Calculated properties

orthorhombic K₂CuVS₄ (Fddd), (100)-oriented surface, 6.7 Å slab by HSE06 hybrid DFT (remark: doubtful) → electron affinity 3.81 eV
trigonal Mg₆La₃Zn₃AsP₈ (P321), far configuration by HSE06 hybrid DFT → calculated maximum gap around the Fermi energy 1.132 eV, calculated HOMO-LUMO energy gap ΔEHL 1.132 eV